Computed values

Formula, Space group, Functional, Remark, "Energy of mixing ΔE_mix (reference states: HgZn4STe4 and HgCd4STe4, both in space group I-4) [meV atom⁻¹]"
ordered Hg0.2Zn0.4Cd0.4S0.2Te0.8, C2, Stillinger-Weber (force field), -, 5.242
ordered Hg0.2Zn0.5Cd0.3S0.2Te0.8, P1, optB88-vdW, doubtful: it includes the strain energy of another functional's geometry, 1.165
HgZnCd3STe4, P1, r2SCAN, -, 1.006